Calculated properties

Task: estimate the r²SCAN result for a Pb-on-Al substitution (site 4 of 4) in GaAl4As5 (Cm, No. 8) (substitution level 1/20).
Answer: total magnetic moment per cell 0.999 μB and largest local spin magnetic moment μ_spin 0.094 μB

Q: What does HSE06 give for the (111) facet of diamond cubic Si (Fd-3m, No. 227) (H-terminated 15.8 Å slab)?
A: The ionization potential (IP) is 5.13 eV.

Q: What does HSE06 give for Cd4S3Te (P3m1, No. 156)?
A: The calculated largest energy gap near the Fermi level is 0.710 eV and the calculated HOMO-LUMO gap is 0.710 eV.

Q: What does MACE-MPA-0 (machine-learned potential) give for Ti2Mo2CN3 (Imm2, No. 44)?
A: The lowest Γ-point phonon frequency excluding acoustic modes (imaginary reported as negative) is 120.6 cm-1.